- Si-N bond-breaking reaction in wet etching of silicon nitride (modeled as a Si(OH)F2-NHSiH3 cluster) by aqueous HF2⁻ with NH4⁺, 3 additional explicit water molecules, 1 M preassociated etchant, alternative associative pathway, not the lowest path found: LC-ωPBE-D3(BJ)/SMD//B3LYP-D4 (remark: this method missed its lab check; ωB97M-V's Si-N barriers are far below those from measured etch rates) Gibbs free energy barrier at 25 °C (largest rise from the reactants or any preceding minimum) 33.9 kJ/mol
- (001) surface of monoclinic ZrO2, hydroxylated with 7.5 bridging OH per nm², reaction O-Zr(NMe2)3* + H2O → O-Zr(NMe2)2(OH)* + HNMe2 (co-reactant's ligand exchange; following O-H* + Zr(NMe2)4 → O-Zr(NMe2)3* + HNMe2; the grafted Zr is bonded to two O and one OH of the surface), calculated in a cell of 1.07 square nanometers: transition-state theory on rev-vdW-DF2//r2SCAN+rVV10 (remark: r2SCAN+rVV10 missed its lab check on barriers; a higher saddle may lie on the way; a lower path may exist; the barrier may be largely the molecule's release from another site) common logarithm of the reaction rate in s⁻¹ per open site under 1 Torr of reactant gas at 100 °C 3.8, common logarithm of the reaction rate in s⁻¹ per open site under 1 Torr of reactant gas at 200 °C 3.3, common logarithm of the reaction rate in s⁻¹ per open site under 1 Torr of reactant gas at 300 °C 3.1, common logarithm of the reaction rate in s⁻¹ per open site under 1 Torr of reactant gas at 400 °C 2.9, log10(k/s⁻¹) from the adsorbed state at 100 °C 4.4, log10(k/s⁻¹) from the adsorbed state at 200 °C 6.1
- Ti atom inserted into amorphous AlN, charge +3 e, most stable site in each amorphous cell, cell-averaged: r2SCAN meta-GGA (remark: this method missed its lab check; a learned potential made the glass; charge or spin leaves the guest in some cells) separation of the titanium atom from its closest neighbor 1.92 angstrom
- non-crystalline In-Ga oxide of metal composition In:Ga = 2:1, In atom (bonded to 5 O; 2.54 Å from the defect) at interstitial H (charge -1; as a hydroxyl; nearest metals Ga at 2.4 Å, In at 2.5 Å, In at 2.7 Å, In at 2.7 Å and In at 2.8 Å): HSE06 on r2SCAN geometries (remark: such values missed their lab check, which had only other elements; a learned potential made the glass; metals trap two of the electrons, and in HSE06 such forms are almost never as stable as charge +1) ¹¹⁵In NQCC (C_Q) -155 MHz